DFT results

* substitutional Fe on an Ga site with added H near the amorphous SiO₂/amorphous InGaZnO₄ interface, at a depth of 2.6 Å in amorphous InGaZnO₄ from interface 1: HSE06 (remark: one site in one model; one charge is only metastable; the glass itself may hold the carrier; not checked against measurements) Fermi level above the amorphous InGaZnO₄ VBM at which charge states +1 and 0 have equal formation energy 3.13 eV